DFT results

With r2SCAN, we obtain for Be2GeO4 in P-1, no. 2 a volume of 9 Å³ per atom.